Computed values

ordered BaSrZn₀.₅Hg₀.₅Bi₂ (space group Cm) was studied in PBEsol, where its E_mix (ref. BaSrZnBi₂ and BaSrHgBi₂, both Cmc21) equals 1.593 meV per atom.